DFT results

Within HSE06, substitutional Nb on the Sn site paired with a missing Sn atom in tetragonal rutile tin(IV) oxide (charge -2, spin 1/2, about C1 symmetry, nucleus: Nb with 6 O at 1.80 to 2.17 Å, part of the defect, 5.02 Å from the atom with the most spin) (remark: transition-metal guests' couplings missed their lab check) is found to have a smallest-magnitude ⁹³Nb A-tensor eigenvalue of 0.22 MHz, a principal component of A(⁹³Nb) with the second-largest absolute value of -0.23 MHz, a largest-magnitude principal value of the ⁹³Nb hyperfine tensor of -0.26 MHz and a core-polarisation contribution to A_iso(⁹³Nb) of 0.01 MHz.